{"formula": "aluminum telluride (Al2Te3)", "sg": "R3", "xc": "DFT (PBEsol)", "minimum optical phonon frequency ω_min at the Γ point (imaginary modes negative) [cm^-1]": 33.72}
{"formula": "CdHgS2", "sg": "P-4m2", "case": "-2.25% biaxial strain in the (001) plane", "xc": "DFT (PBEsol)", "minimum optical phonon frequency ω_min at the Γ point (imaginary modes negative) [cm^-1]": 29.32}
{"formula": "cubic perovskite CsCaF3", "sg": "Pm-3m", "xc": "DFT (PBEsol)", "minimum optical phonon frequency ω_min at the Γ point (imaginary modes negative) [cm^-1]": 85.88}
{"formula": "BiSbSe3", "case": "nanosheet, +4.8% biaxial strain in its plane", "xc": "PET-MAD-S 1.6+D3(BJ) (machine-learned potential)", "minimum optical phonon frequency ω_min at the Γ point (imaginary modes negative) [cm^-1]": 39.41}